Computed values

RbH4Cl (Pmmn, no. 59) | r2SCAN + SOC | valence spin splitting: 0.00 meV | valence spin splitting coefficient α: 0.00 eV Å | conduction spin splitting: 0.00 meV | conduction spin splitting coefficient α: 0.00 eV Å
CeCu4Al (Cmmm) | r2SCAN meta-GGA | states at the Fermi level: 0.67 per eV per atom